Computed values

ScIn3B3 [R3m], +4.5% biaxial strain in the (0001) plane
functional: r2SCAN meta-GGA
electronic density of states near the Fermi level (within about 0.2 eV): 0.341 states/eV per atom

CuGaO2 [P3m1]
functional: DFT-LDA
electronic density of states near the Fermi level (within about 0.2 eV): 0.392 states/eV per atom
mean magnitude of the group velocity on the Fermi surface: 1.325 10⁵ m/s
maximum site-projected spin moment: 0.000 μB

Ag1 Au2 In1 [F-43m]
functional: WC
electronic density of states near the Fermi level (within about 0.2 eV): 0.272 states/eV per atom
mean magnitude of the group velocity on the Fermi surface: 13.11 10⁵ m/s

CsCl-type PdMg [Pm-3m]
functional: GGA-PBEsol
electronic density of states near the Fermi level (within about 0.2 eV): 0.453 states/eV per atom
mean magnitude of the group velocity on the Fermi surface: 7.840 10⁵ m/s